## cubic quadruple perovskite Mn7SrO12
r²SCAN+U results
interband imaginary permittivity ε″ at 0.5 eV: 7.8
interband imaginary permittivity ε″ at 0.75 eV: 8.9
interband imaginary permittivity ε″ at 1 eV: 7.5
interband imaginary permittivity ε″ at 1.25 eV: 4.4
interband imaginary permittivity ε″ at 1.5 eV: 2.3
interband imaginary permittivity ε″ at 2 eV: 3.3